Calculations on lithium tantalum niobium oxide (Li₂TaNbO₆) (R3) with PBEsol (remark: doubtful: it includes the strain energy of another functional's geometry) yield a ΔE_mix vs. R3c LiNbO₃ and R3c LiTaO₃ of 1.567 meV/atom.